Simulation summary

## monoclinic CsPN₂ (C2/c, #15)
strained cells' stresses (r²SCAN) results
input longitudinal modulus for the AMSET calculation: 66 GPa

## CsLa2CuSe4 (Cmcm)
strained cells' stresses (r²SCAN) results
input longitudinal modulus for the AMSET calculation: 73 GPa

## cubic AcAs (Fm3̄m, #225)
strained cells' stresses (r²SCAN) results
input longitudinal modulus for the AMSET calculation: 118 GPa

## β-GaSe (P63/mmc)
strained cells' stresses (r²SCAN+rVV10) results
input longitudinal modulus for the AMSET calculation: 58 GPa